| Formula | Symmetry | Functional | E_f [eV/atom] |
|---|---|---|---|
| CdCsSb | #129 | r²SCAN+rVV10 | -0.54 |